- K₂Mo₆Se₃S₃ [No. 147]: HSE06 theoretical electronic band gap 0.37 eV
- MgSe [No. 194], (101̄0) facet: r2SCAN ionization energy 5.94 eV
- TaMnGe [No. 189], (202̄1) facet: r2SCAN surface energy σ 2.00 J m⁻²
- Bi₅Ir₂O₁₂ [No. 12]: r2SCAN largest atom-resolved magnetic moment 0.25 μB, saturation magnetization 0.00 T, modulus of the electron spin polarization P(EF) 0.00 %, energetic preference for ferromagnetism over the lowest-lying alternative ordering -6 meV per magnetic atom